Calculated properties

## tetragonal V$_5$MnRu$_4$ in P4/mmm
r2SCAN+rVV10 results
calculated band gap: 0.00 eV

## rhombohedral Pd$_6$Te$_5$S in R32
r²SCAN results
density of states within about 0.4 eV of the Fermi level: 0.518 states/eV per atom
energy of mixing from PdTe and PdS in the P63/mmc structure: 24.34 meV/atom

## orthorhombic ordered In$_{0.2}$Ga$_{0.2}$Al$_{0.6}$P in Imm2, (100) slab, film thickness 7.8 Å
HSE results
calculated band gap: 1.93 eV

## SrLa3Ti4O12 in Pmm2, Cl substituting for O (site 2 of 6), 1 in 24
r²SCAN results
substitution energy: 5.21 eV